First-principles data

Formula & Space group & Method & net spin moment [μB/atom] \\
\hline
tetragonal Ta$_4$WSe$_2$ & No. 139 & r2SCAN+D4 & 0.00 \\
MgCrPt2 & P4/mmm & r²SCAN & 0.00 \\
TiW4 & I4/m & r²SCAN & 0.00 \\
tetragonal Lu$_3$Pd$_4$ & No. 139 & r2SCAN+rVV10 & 0.00 \\